Simulation summary

Q: What does r²SCAN give for BaPd2In2Ga [P4/mmm]?
A: The lightness in the CIE L*a*b* color space is 82, the CIE 1976 a* coordinate is -4, the CIELAB b* is 7 and the colour coordinate C* (CIELAB) is 8.

Q: What does r2SCAN+rVV10 give for Y5BiTe5 [C2/m]?
A: The lightness in the CIE L*a*b* color space is 59, the CIE 1976 a* coordinate is -1, the CIELAB b* is -8 and the colour coordinate C* (CIELAB) is 8.

Q: What does r²SCAN give for Zr2Ir2Al [Immm]?
A: The lightness in the CIE L*a*b* color space is 71, the CIE 1976 a* coordinate is 4, the CIELAB b* is -1 and the colour coordinate C* (CIELAB) is 4.

Task: estimate the r²SCAN result for NbGa2Al [I-4m2].
Answer: lightness in the CIE L*a*b* color space 77, CIE 1976 a* coordinate 3, CIELAB b* -3 and colour coordinate C* (CIELAB) 4